Computed values

LuAuGe (space group P63mc), +1.5% uniaxial strain along [11-20], other dimensions held by AM05 → calculated band-gap energy 0.00 eV
Pt2Se3S, sheet by PBEsol → calculated band-gap energy 1.45 eV